DFT results

The band of the antisymmetric C-H stretch of CH2 bonded to two C (2 modes per cell) at the reacting site after the step O-H* + Ir(MeCp)(chd) → O-Ir(chd)* + MeCpH (chd = 1,3-cyclohexadiene) on α-cristobalite SiO2(101) with 4.9 single silanols per nm² (1.6 nm² cell) was studied in DFT (PBEsol) (remark: the product may have lower forms), where its average interatomic distance in the bonds that stretch equals 1.104 Å.